Calculations on ZnHfO3 (C2/m) with DFT-PBE yield a theoretical density of 7.600 g/cm3, an average nearest-neighbour interatomic distance of 1.987 Å, a lattice parameter a of 13.17 Å, a lattice parameter b of 3.254 Å, a c-axis length of 6.146 Å and a conventional unit cell angle β of 104.5 deg.